[transition-state theory on rev-vdW-DF2//r2SCAN+rVV10] amorphous SiO₂ with an areal fluorine density of 4.1 atoms/nm², etch step (*O)SiF3 + HF(g) + HF(g) → *OH + HF(g) + SiF4(g) (HF breaking the last Si-O back bond, with a second HF as the proton's relay; once the site has reacted with 2 HF), at the Si that starts bonded to F at 1.56, F at 1.57, F at 1.57 and O at 1.60 Å, whose 1.60 Å bond breaks, 1.45 nm² cell (remark: r2SCAN+rVV10 missed its lab check on barriers; one patch of a glass that a learned potential made; one site of one small amorphous model; the surface is metastable, as it has a lower form): log10 of the rate constant in s⁻¹ for passage from the adsorbed state through the TS at 25 °C = -8.2, log10 of the rate constant in s⁻¹ for passage from the adsorbed state through the TS at 250 °C = -0.2, log10 of the rate constant in s⁻¹ for passage from the adsorbed state through the TS at 600 °C = 4.1
[r²SCAN] amorphous In-Ga-Zn-O (In:Ga:Zn = 1:3:6), 18 O atoms (those within 4 Å of the defect) at an O vacancy holding two H (charge 0; as two H on metals; the missing O was bonded to 1 Ga and 3 Zn; nearest metals Ga at 1.6 Å, Zn at 2.1 Å, Zn at 2.2 Å, Zn at 2.7 Å and Zn at 3.4 Å) (remark: not checked against measurements; a learned potential made the glass): average initial-state O 1s BE shift vs. the same atoms in the defect-free cell = -0.07 eV
[HISS] Si dangling bond with mixed back-bonding (two C, one N) near nitrided-SiO₂-covered 4H-SiC(112̄0), 0.6 Å into the 4H-SiC from interface 1, total charge 0, reaction: Si• + H2O → Si-OH + H (remark: one path at one site in one model; the bonds that change differ from those named; the reactants have a lower arrangement; not checked against measurements): energy of reaction (final minus initial state) = -0.21 eV
[PBE0-D3(BJ)//ωB97X-D3(BJ)] reactant adduct in the vapor-phase protolysis step Ga(CH₃)(NH₂)₂ + NH₃ → Ga(NH₂)₃ + CH₄, singlet (remark: not checked against measurements): enthalpy at 298 K with respect to the infinitely separated reactants = -58.1 kJ/mol